First-principles data

At the GGA-PBEsol level, HfZr3Ni2Ge2Si2 in Cm shows a V/N of 16 A^3/atom.

At the BEEF-vdW level, KSmO2 in R-3m shows a density of states N(E) averaged over approximately EF ± 0.2 eV of 1.165 states/eV per atom, an average electron speed at the Fermi level of 0.608 10⁵ m/s, a spin polarization near EF of 100 % and a maximum site-projected spin moment of 5.053 μ_B.

At the r2SCAN meta-GGA level, Pd3FePt4 in P4/mmm shows a C13 of 180.3 GPa, a C33 of 289.3 GPa, a C44 of 81.28 GPa, a maximum site-projected spin moment of 3.362 μ_B, a νH of 0.356 and a polycrystalline longitudinal sound velocity of 4.416 km/s.

At the HSE06 hybrid DFT level, Li2BeSiTe4 in P1 (+4.5% equibiaxial strain in (001), other strain components zero) shows a calculated lowest direct bandgap of 1.434 eV.

At the DFT-LDA level, CdZn2STe2 in C222 (+1% biaxial strain in the (001) plane) shows a density of states N(E) averaged over approximately EF ± 0.2 eV of 0.019 states/eV per atom, an E_strained − E_unstrained of 1.238 meV/atom and a direction-averaged in-plane stress σip (positive for tension) of 0.824 GPa.

According to SevenNet-0 (machine-learned potential), Ce2Ir3PdSi4 in P-4m2 has a softest optical mode frequency at q = 0 (negative if unstable) of 49.41 1/cm.

At the SOGGA level, ZrFeGa5 in P4/mmm shows a V/N of 16 A^3/atom.

At the DFT-LDA level, an ultrathin sheet of Pb2SSe (under an in-plane biaxial strain of -0.8%) (remark: doubtful) shows a hole effective mass mh* harmonically averaged over directions of 0.134 m₀, an E_strained − E_unstrained of 1.845 meV/atom and an average in-plane stress σ2D (+ tensile, − compressive) of -0.789 N/m.

At the SCAN level, Sn3SeS3Te2 in P3m1 (remark: doubtful: it includes the strain energy of another functional's geometry) shows an enthalpy of formation of -0.2 eV atom⁻¹.

In the lab, NiTi (Pm-3m) shows a band gap of 0 eV (austenite, metallic, no gap). At the GGA-PBEsol level, B2 NiTi in Pm-3m shows a calculated band-gap energy of 0.0 eV.

According to GGA-PBEsol, Ba4Zr3O10 in I4/mmm (under 12 GPa pressure) has a calculated lowest direct bandgap of 3.243 eV.

According to MS-B86bl, MoCu5 in P-62m (remark: doubtful: it includes the strain energy of another functional's geometry) has an enthalpy of formation of 0.2 eV atom⁻¹.

According to DFT-LDA, ZrNb2WC4 in R3m has a V/N of 11 A^3/atom.

According to WC, Zr2Cu2GeSiSb2 in P-4m2 has a calculated band-gap energy of 0.0 eV.

According to r2SCAN meta-GGA, Ag6HgGa in P4/mmm has a density of states N(E) averaged over approximately EF ± 0.2 eV of 0.304 states/eV per atom.

At the SevenNet-l3i5 (machine-learned potential) level, LiAgGaBO4 in I-4 shows a G_Hill of 43.92 GPa, a polycrystalline Young's modulus (Hill) of 116.9 GPa, a C11 of 178.2 GPa, a C12 of 100.9 GPa, a C13 of 92.55 GPa and a C33 of 127.8 GPa.